Calculated properties

When ScAlN₂ in No. 33 is calculated with rev-vdW-DF2 (remark: doubtful: it includes the strain energy of another functional's geometry), the formation energy from the elements is -1.7 eV per atom.